When Ge3Hf3N8 (Pm, monoclinic) is calculated with WC, the volume is 14 Å³/atom.
When zinc-blende GaSb (-2.4% [001] uniaxial strain) is calculated with PET-OMAD-S+D3(BJ) (machine-learned potential), the volume is 27 Å³/atom.
We ran PET-OMat-S (machine-learned potential) on HfTi2N2O (I4mm, tetragonal) (biaxially strained by -1.5% in the (001) plane) and found that its volume is 10 Å³/atom.
When PbMg5S3Se3 (Cm, monoclinic) (at a pressure of 4 GPa) is calculated with SevenNet-0 (machine-learned potential), the volume is 25 Å³/atom.
When Ti3GeO8 (Cmmm, orthorhombic) (biaxially strained by +1.2% in the (010) plane) is calculated with MACE-MPA-0 (machine-learned potential), the volume is 11 Å³/atom.
We ran MACE-MPA-0 (machine-learned potential) on Sr2BiNbO6 (Pmm2, orthorhombic) and found that its volume is 18 Å³/atom.
We ran PET-OMat-S (machine-learned potential) on tetragonal perovskite SrTaNO2 (biaxially strained by +1.5% in the (100) plane) and found that its volume is 14 Å³/atom.
When Sr3AuVO6 (R-3c, rhombohedral) is calculated with PBE+U, the volume is 14 Å³/atom.